Computed values

* Bi4Nb2O11 in P-1, electron transport: r2SCAN + SOC S at carrier concentration 1e+18 cm⁻³ and T = 900 K -712 uV/K, S at carrier concentration 1e+19 cm⁻³ and T = 900 K -514 uV/K, S at carrier concentration 1e+20 cm⁻³ and T = 900 K -315 uV/K, S at carrier concentration 1e+21 cm⁻³ and T = 900 K -114 uV/K